When the gas-phase reaction B(CF3)3 → B(CF3)2 + CF3 is calculated with a collision-limit estimate on PBE0-D3(BJ) (remark: not checked against measurements), the log10 of an upper bound on the high-pressure rate constant in s⁻¹ at 200 °C is -23.9, the log10 of an upper bound on the high-pressure rate constant in s⁻¹ at 300 °C is -16.3 and the log10 of an upper bound on the high-pressure rate constant in s⁻¹ at 400 °C is -10.9. We ran a collision-limit estimate on r2SCAN-D4//PBE0-D3(BJ) on the gas-phase reaction BMe3(NMe3) → BMe3 + NMe3 (remark: not checked against measurements; at the collision or kT/h limit) and found that its log10 of an upper bound on the high-pressure rate constant in s⁻¹ at 200 °C is 13.0 and its log10 of an upper bound on the high-pressure rate constant in s⁻¹ at 300 °C is 13.1. We ran a collision-limit estimate on ωB97M-V//PBE0-D3(BJ) on the gas-phase reaction [PbCl2]2 → 2 PbCl2 (remark: not checked against measurements) and found that its log10 of an upper bound on the high-pressure rate constant in s⁻¹ at 200 °C is 4.1, its log10 of an upper bound on the high-pressure rate constant in s⁻¹ at 300 °C is 6.7 and its log10 of an upper bound on the high-pressure rate constant in s⁻¹ at 400 °C is 8.4. When the gas-phase reaction InH2(OSiMe3) → InH2 + OSiMe3 is calculated with a collision-limit estimate on r2SCAN-D4//PBE0-D3(BJ) (remark: not checked against measurements), the log10 of an upper bound on the high-pressure rate constant in s⁻¹ at 200 °C is -23.8, the log10 of an upper bound on the high-pressure rate constant in s⁻¹ at 300 °C is -16.4 and the log10 of an upper bound on the high-pressure rate constant in s⁻¹ at 400 °C is -11.2. We ran a collision-limit estimate on ωB97M(2)//PBE0-D3(BJ) on the gas-phase reaction [In(NCO)3]2 → 2 In(NCO)3 (remark: not checked against measurements) and found that its log10 of an upper bound on the high-pressure rate constant in s⁻¹ at 200 °C is -1.3, its log10 of an upper bound on the high-pressure rate constant in s⁻¹ at 300 °C is 2.2 and its log10 of an upper bound on the high-pressure rate constant in s⁻¹ at 400 °C is 4.7. We ran a collision-limit estimate on PBE0-D3(BJ) on the gas-phase reaction WCl5(NCMe) → WCl5 + MeCN (NCMe: acetonitrile) (remark: not checked against measurements; spin-orbit coupling is treated only roughly) and found that its log10 of an upper bound on the high-pressure rate constant in s⁻¹ at 200 °C is 8.3, its log10 of an upper bound on the high-pressure rate constant in s⁻¹ at 300 °C is 9.8 and its log10 of an upper bound on the high-pressure rate constant in s⁻¹ at 400 °C is 10.8. We ran a collision-limit estimate on ωB97M-V//PBE0-D3(BJ) on the gas-phase reaction Zr(allyl)(NMe2)3 → Zr(NMe2)3 + allyl (remark: not checked against measurements) and found that its log10 of an upper bound on the high-pressure rate constant in s⁻¹ at 200 °C is -11.4, its log10 of an upper bound on the high-pressure rate constant in s⁻¹ at 300 °C is -6.1 and its log10 of an upper bound on the high-pressure rate constant in s⁻¹ at 400 °C is -2.4. We ran a collision-limit estimate on r2SCAN-D4//PBE0-D3(BJ) on the gas-phase reaction WCl5(CO) → WCl5 + CO (remark: not checked against measurements; spin-orbit coupling is treated only roughly) and found that its log10 of an upper bound on the high-pressure rate constant in s⁻¹ at 200 °C is 11.3, its log10 of an upper bound on the high-pressure rate constant in s⁻¹ at 300 °C is 12.3 and its log10 of an upper bound on the high-pressure rate constant in s⁻¹ at 400 °C is 13.1. We ran a collision-limit estimate on CCSD(T)//PBE0-D3(BJ) on the gas-phase reaction Al(iPr)3 → Al(iPr)2 + iPr (remark: not checked against measurements) and found that its log10 of an upper bound on the high-pressure rate constant in s⁻¹ at 200 °C is -13.1, its log10 of an upper bound on the high-pressure rate constant in s⁻¹ at 300 °C is -7.3 and its log10 of an upper bound on the high-pressure rate constant in s⁻¹ at 400 °C is -3.3. When the gas-phase reaction SbPhCl2 → SbCl2 + Ph is calculated with a collision-limit estimate on PBE0-D3(BJ) (remark: not checked against measurements), the log10 of an upper bound on the high-pressure rate constant in s⁻¹ at 200 °C is -11.4, the log10 of an upper bound on the high-pressure rate constant in s⁻¹ at 300 °C is -6.1 and the log10 of an upper bound on the high-pressure rate constant in s⁻¹ at 400 °C is -2.3. When the gas-phase reaction ReO3(OtBu) → ReO3 + OtBu is calculated with a collision-limit estimate on CCSD(T)//PBE0-D3(BJ) (remark: not checked against measurements), the log10 of an upper bound on the high-pressure rate constant in s⁻¹ at 200 °C is -27.3, the log10 of an upper bound on the high-pressure rate constant in s⁻¹ at 300 °C is -19.1 and the log10 of an upper bound on the high-pressure rate constant in s⁻¹ at 400 °C is -13.4. When the gas-phase reaction TiCl3(OSiH3) → TiCl3 + OSiH3 is calculated with a collision-limit estimate on r2SCAN-D4//PBE0-D3(BJ) (remark: not checked against measurements), the log10 of an upper bound on the high-pressure rate constant in s⁻¹ at 200 °C is -32.5, the log10 of an upper bound on the high-pressure rate constant in s⁻¹ at 300 °C is -23.6 and the log10 of an upper bound on the high-pressure rate constant in s⁻¹ at 400 °C is -17.3.